Calculated properties

[DFT (PBEsol)] InAlSb2 (R3m): calculated band gap = 0.34 eV
[r2SCAN meta-GGA] Sn3SeTe2 (P-3m1), fixed Pb3SeTe2 cell: mean distance to the nearest neighbour = 3.187 Å, mean distance from the Sn site to its 6 nearest neighbours = 3.209 Å